First-principles data

When a surface Ir atom (bonded to 9 Ir, and to Cl of the adsorbate; 0.1 Å above the adsorbate-free surface's top heavy atom; one of 2 alike) beside intact adsorbed NbCl5 on bare Ir(111) (coverage 0.98 per nm²) is calculated with r2SCAN+rVV10, the min. Ir-Ir bond distance is 2.68 angstrom, the Ir-Ir bond length (max) is 2.77 angstrom and the interatomic distance of the Ir-Cl bond (substrate to adsorbate) is 2.39 angstrom.